First-principles data

* SnCd4Se2Te3 [R3m, no. 160]: DFT-PBEsol (remark: doubtful) electronic density of states near the Fermi level (within about 0.2 eV) 0.140 states/eV per atom
* ZrCu6Al [P4/mmm, no. 123]: MGGAC electronic density of states near the Fermi level (within about 0.2 eV) 0.515 states/eV per atom
* MgScIn6 [P4/mmm]: DFT-r2SCAN electronic density of states near the Fermi level (within about 0.2 eV) 0.544 states/eV per atom
* Pt5Cu3 [Cmmm, no. 65]: DFT-PBEsol electronic density of states near the Fermi level (within about 0.2 eV) 0.838 states/eV per atom, arithmetic mean of the Voigt and Reuss shear moduli 75.60 GPa, polycrystalline Young's modulus (Hill) 205.4 GPa, Poisson's ratio (Voigt–Reuss–Hill average) 0.358, longitudinal sound velocity vl (polycrystalline) 4.413 km/s, polycrystalline transverse sound velocity 2.073 km/s
* IrRuZnGa [F-43m], +2% biaxial strain in the (110) plane, other dimensions held: DFT-PBEsol electronic density of states near the Fermi level (within about 0.2 eV) 0.979 states/eV per atom, mean Fermi velocity ⟨vF⟩ 4.188 10⁵ m/s, strain-induced change in total energy 16.36 meV/atom, direction-averaged in-plane stress σip (positive for tension) 9.562 GPa
* LaTiAl2O6 [P-3m1, no. 164], on the lattice of LaLuAl2O6: DFT-PBEsol electronic density of states near the Fermi level (within about 0.2 eV) 0.408 states/eV per atom, spin polarisation of the electronic states near the Fermi level 99.95 %, largest local magnetic moment (spin contribution) 0.899 μB
* Ca2Cu2CoO2S2 [I4/mmm, no. 139], on the lattice of Sr2Cu2CoO2S2: DFT-PBEsol electronic density of states near the Fermi level (within about 0.2 eV) 0.501 states/eV per atom, spin polarisation of the electronic states near the Fermi level -69.90 %, largest local magnetic moment (spin contribution) 1.623 μB
* PdCrSe4 [P2/m, no. 10]: vdW-DF-cx electronic density of states near the Fermi level (within about 0.2 eV) 0.456 states/eV per atom, spin polarisation of the electronic states near the Fermi level 40.43 %, largest local magnetic moment (spin contribution) 2.792 μB